Crystal, System, Theory, Remark, Result
"amorphous SiO2 with a methylated surface, used as a model of SiOCH, having 2.8 Si-CH3 and 1.4 OH per square nanometer", "reaction O-H* + Ru(EtCp)(NC4H4) → O-Ru(EtCp)* + pyrrole (Ru(EtCp)(NC4H4) = (ethylcyclopentadienyl)(pyrrolyl)ruthenium) at a full inhibitor layer of (dimethylamino)trimethylsilane (bound by SiMe3(NMe2) + H* → SiC3H9* + C2H7N; 0.7 per nm²), 1.45 nm² cell, gas at 10 Pa", transition-state theory on optB88-vdW//r2SCAN+rVV10, "not checked against measurements; from a constrained structure, not a true saddle; one patch of a glass that a learned potential made; the slab may have a lower form; the true top may be higher; with estimated vibrations", Arrhenius activation energy of the reaction from the adsorbed state (250 °C) 0.99 eV; log10 of the rate constant of the reaction from the adsorbed state in s⁻¹ (250 °C) 2.3; log10 of the reverse rate constant in s⁻¹ (250 °C) 11.7; log10 of the reaction probability per collision (250 °C) -12.0
OH-terminated amorphous Al2O3 (7.2 OH nm⁻²), "reaction MoCl5 → MoCl4* + Cl* at a full inhibitor layer of pivalic acid (bound by tBuCOOH + OH* → C5H9O2* + H2O; 3.6 per nm²), less one molecule per cell,, 1.11 nm² cell, gas at 10 Pa", transition-state theory on rev-vdW-DF2//r2SCAN+rVV10, "not checked against measurements; from a constrained structure, not a true saddle; one patch of a glass that a learned potential made; the constraint may raise the top; the slab has a lower form; with estimated vibrations", Arrhenius activation energy of the reaction from the adsorbed state (400 °C) 0.79 eV; log10 of the rate constant of the reaction from the adsorbed state in s⁻¹ (400 °C) 4.4; log10 of the reaction probability per collision (400 °C) -7.9
"amorphous Si3N4 film surface with NH2 and NH site densities of 4.3 and 4.3 nm⁻², respectively", "reaction [C2H4S2]H* + MoCl5 → [C2H4S2]MoCl4* + HCl at a full inhibitor layer of 1,2-ethanedithiol (bound by ethanedithiol + NH2* → C2H5S2* + NH3; 3.4 per nm²), less one molecule per cell,, 1.16 nm² cell, gas at 10 Pa", transition-state theory on HSE06-D3(BJ)//r2SCAN+rVV10, not checked against measurements; its edge-sharing tetrahedra may be unusually reactive; one patch of a glass that a learned potential made; the reference layer relaxed to a lower form; the slab has a lower form; with estimated vibrations, Arrhenius activation energy of the reaction from the adsorbed state (400 °C) 0.84 eV; log10 of the rate constant of the reaction from the adsorbed state in s⁻¹ (400 °C) 6.9; log10 of the reverse rate constant in s⁻¹ (400 °C) 8.9; log10 of the reaction probability per collision (400 °C) -0.6
bare Ru(0001), "reaction Ru(tmm)(CO)3 → C7H5O3Ru* + H* (by C-H scission; Ru(tmm)(CO)3 = tricarbonyl(trimethylenemethane)ruthenium) at a full inhibitor layer of butanal (bound by butanal → C4H7O* + ½ H2; 3.8 per nm²), 1.57 nm² cell, gas at 10 Pa", transition-state theory on optB88-vdW//r2SCAN+rVV10, "not checked against measurements; the inhibitors move aside, over an unknown barrier; with estimated vibrations", Arrhenius activation energy of the reaction from the adsorbed state (250 °C) 0.98 eV; log10 of the rate constant of the reaction from the adsorbed state in s⁻¹ (250 °C) 3.0; log10 of the reverse rate constant in s⁻¹ (250 °C) 6.7; log10 of the reaction probability per collision (250 °C) -8.6
"W (110), bare", "reaction Mo(CO)6 → Mo(CO)5* + CO* at a full inhibitor layer of ethanol (bound by EtOH → C2H5O* + ½ H2; 6.7 per nm²), less one molecule per cell,, 1.48 nm² cell, gas at 10 Pa", transition-state theory on r2SCAN+rVV10, "not checked against measurements; from a constrained structure, not a true saddle; the inhibitors move aside, over an unknown barrier; the reference layer relaxed to a lower form; the top may be a constrained point on the way into the layer; with estimated vibrations", Arrhenius activation energy of the reaction from the adsorbed state (250 °C) 1.53 eV; log10 of the prefactor of the reaction from the adsorbed state in s⁻¹ (250 °C) 10.4; log10 of the rate constant of the reaction from the adsorbed state in s⁻¹ (250 °C) -4.4; log10 of the reaction probability per collision (250 °C) -18.0